Simulation summary

DFT (LDA) gives 1T-NbSe₂ [P3̄m1, #164] a density of states within about 0.2 eV of the Fermi energy of 0.610 states/eV per atom and a Fermi-surface average of v_F of 4.541 10⁵ m/s.

DFT (LDA) gives Zr2GeC MAX phase [P63/mmc] a density of states within about 0.2 eV of the Fermi energy of 0.342 states/eV per atom.

hybrid DFT (HSE06) gives SrMg₂Hg₆ [Immm, #71] (+3.6% equibiaxial strain in (001)) a calculated energy gap of 0.00 eV.

DFT (r2SCAN) gives NpP [P6̄m2, #187] a mean atomic volume of 23.3 Å3/atom.

PET-OMat-S (machine-learned potential) predicts that ScTiPd [P-62m] has an arithmetic mean of the Voigt and Reuss shear moduli of 24.39 GPa, an E_Hill of 67.86 GPa, an elastic tensor component C11 of 130.9 GPa, an elastic tensor component C12 of 105.0 GPa, an elastic tensor component C13 of 80.35 GPa and an elastic tensor component C33 of 140.8 GPa.

hybrid DFT (HSE06) predicts that NbReSTe3 [P3m1] (remark: doubtful: it includes the strain energy of another functional's geometry) has an E_f of -0.23 eV atom⁻¹.

DFT (r2SCAN) gives Hg4Cd2SeTe5 [Cm] (on the lattice of Hg4Zn2SeTe5) a mean NN distance of 2.724 angstrom and a mean distance d_avg of the 4 nearest atoms from the Cd site of 2.743 angstrom.

r2SCAN+D3(BJ) predicts that 4Hb-TaS₂ (+0.5% equibiaxial strain in (0001)) has an a-axis lattice constant of 3.359 angstrom, a unit-cell edge length c of 23.76 angstrom, a mass per unit volume of 7.013 g/cm3, a mean NN distance of 2.469 angstrom, a distance from sulfur to the closest atom in its first coordination shell of 2.463 angstrom and a distance from sulfur to the furthest atom in its first coordination sphere of 2.475 angstrom. Experiment gives unstrained TaS2 (4Hb, P63/mmc) a = 3.332, c = 23.62 Å. Experiment gives unstrained TaS2 (hexagonal, P63/mmc) a density of 6.86 g/cm³.

DFT (r2SCAN) predicts that La2NiPtGa4Al8 [I4/mmm] has an E_f of -0.70 eV atom⁻¹.

MACE-MPA-0 (machine-learned potential) predicts that ZnSi2O5 [C2/c] has an arithmetic mean of the Voigt and Reuss shear moduli of 83.37 GPa, an E_Hill of 218.2 GPa, a Voigt-Reuss-Hill Poisson ratio ν_VRH of 0.309, a polycrystalline longitudinal sound velocity of 8.562 km/s, a v_t (polycrystal) of 4.503 km/s and an elastic-constant Debye temperature T_D of 691.8 K.

LAK predicts that NbWSe5 [P21/m] has a density of states within about 0.4 eV of the Fermi energy of 0.163 states/eV per atom.

hybrid DFT (HSE06) gives LiTaO₂ [P6₃/mmc, #194] a calculated energy gap of 2.70 eV.